Crystal  Symmetry  System  Theory  Remark  Result
beta-gallium oxide  C2/m  v$_{\mathrm{Ga}}$ defect, global-minimum configuration found for each charge state  HSE06  not checked against measurements  relaxation volume (charge -3, Fermi level at the valence band top) 4.5 Å³; relaxation volume (charge -3, Fermi level at the conduction band bottom) -17.7 Å³; slope of the formation energy with tensile biaxial strain in the (001) plane (charge -3, Fermi level at the valence band top) 20 meV/%; slope of the formation energy with tensile strain under uniaxial stress along [100] (charge -3, Fermi level at the valence band top) -78 meV/%
RhCl(PF₃)₂(a) + BH₂(a) → Rh(PF₃)₂(a) + BH₂Cl(a) on a Rh(111) surface  -  -  rev-vdW-DF2  this method missed its lab check; further bonds break past the saddle  activation barrier from the separately adsorbed reactants 0.46 eV
Ge in place of one Pd atom in the top plane of the Pd(100) surface  -  -  r2SCAN+rVV10 on rescaled rev-vdW-DF2 geometries  the same calculation in rev-vdW-DF2 missed its lab check on pure metals  substitution energy (Ge taken from solid Ge, Pd returned to solid Pd) -2.08 eV; segregation energy (from the like site 3.9 Å deep, negative if this site is favored) -0.29 eV
reaction of surface-bound NH$_3$ with one bromine adatom that leaves NH$_2$ and HBr adsorbed on the Mo/N-terminated (001) face of beta-phase Mo$_2$N  -  -  harmonic transition-state theory on rev-vdW-DF2  this method missed its lab check on barriers  log10 of the backward rate constant in s⁻¹ (300 °C, per site at unit coverages) 12.1
wurtzite GaN alloyed with Y at 8.33% of the cation sites  -  (0001) film, -2% biaxial strain, one Ga$_{44}$Y$_4$N$_{48}$ SQS, single-domain  r2SCAN+rVV10  not checked against measurements  elastic constant C11 347 GPa; elastic constant C12 160 GPa; elastic constant C13 121 GPa; elastic constant C33 370 GPa; elastic constant C44 79 GPa
zinc-blende boron phosphide  -  As$_{\mathrm{B}}$ defect, q = +2, no scattering by free electrons or holes  PBEsol (partly with r2SCAN force constants) + T-matrix and Boltzmann transport  the same calculation in r2SCAN missed its lab check on dopants that give free carriers; from a small supercell, whose images affect the defect strongly  lattice thermal conductivity at 300 K (1e17 defects/cm³) 491 W/(m K); lattice thermal conductivity at 300 K (1e18 defects/cm³) 458 W/(m K); lattice thermal conductivity at 300 K (1e19 defects/cm³) 341 W/(m K); lattice thermal conductivity at 300 K (1e20 defects/cm³) 170 W/(m K); lattice thermal conductivity at 300 K (1e21 defects/cm³) 57.8 W/(m K)
NH2 adsorbed on Ru(10-15) precovered with 5.9 C2H5 per nm²  -  1.35 nm² cell  rev-vdW-DF2  the layer has a lower arrangement that the search missed; the search may have missed a lower arrangement of the layer  net Bader charge on the adsorbate -0.31 e; work function change on adsorption -0.21 eV; highest harmonic wavenumber of the adsorbate 3426 cm-1
a-SiO$_2$ with an OH site density of 4.1 sites/nm²  -  reaction O-H* + Hf(NMe2)4 → O-Hf(NMe2)3* + HNMe2 (Hf(NMe2)4 = tetrakis(dimethylamido)hafnium) at a full inhibitor layer of 2,2,6,6-tetramethyl-3,5-heptanedione (enol) (bound by Hthd + OH* → C11H19O2* + H2O; 1.4 per nm²), less one molecule per cell,, surface cell area 1.45 nm²  optB88-vdW//r2SCAN+rVV10  not checked against measurements; one patch of a glass that a learned potential made; other bonds change too; the slab has a lower form  reaction energy (from the separated reactants to the adsorbed products) -3.78 eV; reaction energy (from the separated reactants to the separated products) -1.82 eV